First-principles data

CdZn<sub>3</sub>O<sub>4</sub> (cadmium zinc oxide) (P3m1)
functional: DFT-r2SCAN
rms displacement along one axis at 298 K (Cd): 0.119 Å
rms displacement along one axis at 298 K (Zn): 0.095 Å
rms displacement along one axis at 298 K (O): 0.099 Å